Calculated properties

Q: What does Boltzmann equation in r2SCAN, with C's mass set to 56 give for Lu4C3 (space group I-43d) (temperature: 600, mass of: C, mass: 56.0)?
A: The r2SCAN Boltzmann-transport lattice thermal conductivity κ_lat at 600 K, averaged over x, y and z, with the mass of one element artificially changed is 1.62 W/(m K), the r2SCAN Boltzmann-transport lattice thermal conductivity κl along the best-conducting direction at 600 K after mass substitution on one element is 1.62 W/(m K), the lowest directional κL at 600 K (r2SCAN, phonon BTE, mass of one element altered) is 1.62 W/(m K), the lattice thermal conductivity anisotropy κ_max/κ_min at 600 K with one element's mass changed (BTE, r2SCAN) is 1.00, the direction-averaged κL at 600 K without isotope scattering (r2SCAN phonon BTE, modified atomic mass for one element) is 1.63 W/(m K) and the average phonon linewidth-to-frequency ratio at 600 K from the r2SCAN Boltzmann transport equation with the mass of one element modified is 3.8 %.